| Compound | Symmetry | Case | Theory | Remark | Result | lab value |
|---|---|---|---|---|---|---|
| BaNiCu2 | #160 | (11-20) facet, thickness t = 6.3 Å | DFT (PBEsol) | - | γ_surf 1.0 J m-2 | - |
| Cd3HgSe2Te2 | Amm2 | - | r2SCAN meta-GGA | - | calculated largest eigenvalue gap in the neighborhood of the Fermi level 0.423 eV; calculated energy gap between occupied and unoccupied states 0.423 eV | - |
| AgSeO3 | - | neutral Se-on-Ag antisite in a sheet, 20-atom cell | HISS | doubtful | E_vac − EF 6.3 eV | - |
| Cd3Hg2Te5 | Imm2 | (100) surface, 9.2 Å film | PET-OMat-S (machine-learned potential) | - | γ_surf 0.1 J m-2 | - |
| Fe4Co7Pt3 | P4mm | Ag substituting for Fe (site 1 of 4), 25% Ag | PBEsol+SOC | - | density of states N(E) averaged over approximately EF ± 0.4 eV 1.050 states/eV per atom; cell spin magnetic moment 21.75 μ_B; maximum atom-resolved spin moment 2.709 μ_B; max. abs. orbital moment on a single atom 0.114 μ_B | - |
| Ti5Cr2C2N5 | #160 | - | DFT (PBEsol) | - | density of states N(E) averaged over approximately EF ± 0.4 eV 0.454 states/eV per atom; spin polarization near the Fermi level 18.43 %; maximum atom-resolved spin moment 1.933 μ_B | - |
| In4Ga2N3As3 | P3m1 | Cd substituting for In (site 4 of 4), 1 in 16 | vdW-DF3-opt2 | - | density of states N(E) averaged over approximately EF ± 0.4 eV 0.154 states/eV per atom | - |
| AgIn3P2Se2 | #115 | Cd-for-In substitution (next to 4 P), substituted fraction x = 1/12 | DFT (PBEsol) | - | calculated energy gap between occupied and unoccupied states 0.000 eV | - |
| NiCuSn4 | #123 | Al-for-Sn substitution, substituted fraction x = 1/16 | WC | doubtful: it includes the strain energy of another functional's geometry | substitutional energy -0.3 eV | - |
| Sr2ScO3Cl | P4/nmm | (100) surface, 8.1 Å film | HSE06 hybrid DFT | - | E_vac − E_CBM 1.4 eV | - |
| Sc3TiN4 | #221 | - | r²SCAN+rVV10 | doubtful: it includes the strain energy of another functional's geometry | ΔEf -2.2 eV per atom | - |
| wurtzite cadmium(II) telluride | #186 | (10-10) facet, thickness t = 4.0 Å | r2SCAN meta-GGA | - | IP 5.6 eV | CdTe (F-43m): ionisation energy = 5.78 eV |
| Sr2PtPd3 | #166 | neutral H at an interstitial site, 24-atom supercell, referenced to the pure elements | r2SCAN meta-GGA | - | energy of formation 0.0 eV | - |
| Nb3Au2 | #139 | Mo-for-Nb substitution (next to 2 Au and 12 Nb), substituted fraction x = 1/15 | HSE06 hybrid DFT | - | density of states N(E) averaged over approximately EF ± 0.4 eV 0.475 states/eV per atom | - |
| SnVPtS6 | Cm | - | HSE06+D3(BJ) | - | calculated E_gap 1.4 eV | - |
| Fe2Pt4Ni3 | #12 | - | EAM (force field) | - | G_VRH 50.80 GPa; isotropic Young's modulus in the Voigt–Reuss–Hill (VRH) scheme 140.7 GPa; νH 0.385; longitudinal sound speed in the polycrystalline material 4.137 km/s; vt (polycrystal) 1.790 km/s; ΘD (elastic) 259.9 K | - |
| Y2CI2 | #166 | - | HSEsol | - | calculated E_gap 1.1 eV | - |
| PtCuAl6 | #123 | - | r2SCAN meta-GGA | - | lattice parameter along the a axis 3.951 angstrom; cell length c 7.635 angstrom | - |
| PdNi2Si3 | #99 | - | r²SCAN+SOC | - | density of states N(E) averaged over approximately EF ± 0.4 eV 0.284 states/eV per atom | - |
| ScIn2GaN4 | #8 | (010) facet, thickness t = 8.0 Å | r2SCAN meta-GGA | - | calculated E_gap 0.0 eV | - |
| ZrSn2S4Se2 | #12 | nanosheet, 2-layer slab | r²SCAN+rVV10 | - | calculated Eg^dir 1.405 eV | - |
| A15 trimolybdenum silicide | - | Ir-for-Mo substitution, substituted fraction x = 1/24 | DFT (PBEsol) | - | density of states N(E) averaged over approximately EF ± 0.4 eV 0.523 states/eV per atom | - |
| CaGa4O7 | #15 | Mo-for-Ga substitution (site 2 of 2), substituted fraction x = 1/16 | HSE06 hybrid DFT | - | lattice parameter along the a axis 13.18 angstrom; unit cell dimension b 9.125 angstrom; cell length c 5.684 angstrom; mean dopant-site bond length (CN = 4) 1.961 angstrom; change in average atomic volume 1.105 % | - |
| NiAu3As8 | #148 | Pd-for-Au substitution, dopant: Pd, 16.7% | r2SCAN meta-GGA | - | density of states N(E) averaged over approximately EF ± 0.4 eV 0.387 states/eV per atom | - |